Computed values

K3Br2Cl (#164) was studied in r²SCAN+rVV10, where its electron mass (in the ab plane) equals 0.41 m_e and its electron mass (along c) equals 0.40 m_e.
Within r2SCAN meta-GGA, MnMoN2 (Pbcm) is found to have an electron mass (along c) of 0.61 m_e, an electron mass (along a) of 0.81 m_e and an electron mass (along b) of 1.5 m_e.
Within r2SCAN meta-GGA, MgSeF6 (#14) is found to have an electron mass (along b) of 1.5 m_e, an electron mass (at 6° from the normal to the ab plane) of 1.9 m_e and an electron mass (at 6° from a) of 2.2 m_e.
ScTi2O5 (Cc) was studied in r²SCAN+U, where its electron mass (at 7° from the normal to the bc plane) equals 5.0 m_e, its electron mass (at 7° from c) equals 6.5 m_e and its electron mass (along b) equals 7.6 m_e.
Within r2SCAN meta-GGA, Tl3Bi(PO4)2 (#164) is found to have an electron mass (in the ab plane) of 0.88 m_e and an electron mass (along c) of 2.0 m_e.
MgCo3MnO8 (#5) was studied in r²SCAN+U, where its electron mass (at 18° from a) equals 0.86 m_e, its electron mass (along b) equals 2.3 m_e and its electron mass (at 18° from the normal to the ab plane) equals 5.2 m_e.
Within r2SCAN meta-GGA, Rb2AsOF5 (#107) is found to have an electron mass (in the ab plane) of 0.85 m_e and an electron mass (along c) of 0.80 m_e.
Within r2SCAN meta-GGA, BaZn(BO3)F (#174) is found to have an electron mass (in the ab plane) of 0.52 m_e and an electron mass (along c) of 0.49 m_e.
Within r2SCAN meta-GGA, Eu6Mg7H26 (C2/m) is found to have an electron mass (at 10° from a) of 0.76 m_e, an electron mass (along b) of 0.81 m_e and an electron mass (at 10° from the normal to the ab plane) of 7.4 m_e.
Within r²SCAN+rVV10, TlPuGeS4 (#2) is found to have an electron mass (at 16° from [1−10]) of 6.3 m_e and an electron mass (at 16° from [110]) of 30 m_e.
Within r²SCAN+rVV10, C11H12N2O2 (P-1) is found to have an electron mass (at 11° from [011]) of 29 m_e.
U2I6Br (#1) was studied in r²SCAN+U, where its electron mass (at 8° from the normal to the ab plane) equals 1.9 m_e, its electron mass (at 6° from b) equals 5.8 m_e and its electron mass (at 5° from a) equals 7.5 m_e.
Within r²SCAN+rVV10, Rb2MgCl4 (#139) is found to have an electron mass (in the ab plane) of 0.41 m_e and an electron mass (along c) of 0.44 m_e.
Within r²SCAN+U, Ni2PdF6 (#162) is found to have an electron mass (in the ab plane) of 4.1 m_e and an electron mass (along c) of 2.4 m_e.
Within r2SCAN meta-GGA, Ba3PbO4 (#12) is found to have an electron mass (along a) of 0.53 m_e, an electron mass (along b) of 0.60 m_e and an electron mass (along c) of 48 m_e.
SrSI (C2/m) was studied in r²SCAN+rVV10, where its electron mass (along b) equals 1.8 m_e, its electron mass (at 5° from [10−1]) equals 2.0 m_e and its electron mass (at 15° from [101]) equals 12 m_e.
LaBiCu2O2Te2 (#99) was studied in r2SCAN meta-GGA, where its electron mass (in the ab plane) equals 0.084 m_e and its electron mass (along c) equals 0.49 m_e.
Within r²SCAN+rVV10, Rb3ErSc2Se6 (C2/m) is found to have an electron mass (along b) of 0.57 m_e, an electron mass (at 2° from a) of 0.58 m_e and an electron mass (at 2° from the normal to the ab plane) of 0.94 m_e.
Within r2SCAN meta-GGA, AgCrSe2 (R-3m) is found to have an electron mass (in the ab plane) of 0.41 m_e and an electron mass (along c) of 14 m_e.
Cu2CoB2O6 (#14) was studied in r²SCAN+U, where its electron mass (at 9° from [101]) equals 6.0 m_e and its electron mass (at 25° from a) equals 14 m_e.
Tl3Fe2Cl9 (#164) was studied in r²SCAN+U+rVV10, where its electron mass (in the ab plane) equals 4.2 m_e and its electron mass (along c) equals 22 m_e.
Ca(OH)Cl (calcium chloride hydroxide) (#186) was studied in r2SCAN meta-GGA, where its electron mass (in the ab plane) equals 0.43 m_e and its electron mass (along c) equals 0.43 m_e.
Yb3AuO6 (P-1) was studied in r2SCAN meta-GGA, where its electron mass (at 3° from a) equals 18 m_e.
Within r²SCAN+U, Bi2FeTiO6 (#14) is found to have an electron mass (at 3° from c) of 0.61 m_e, an electron mass (along b) of 1.4 m_e and an electron mass (at 3° from the normal to the bc plane) of 1.5 m_e.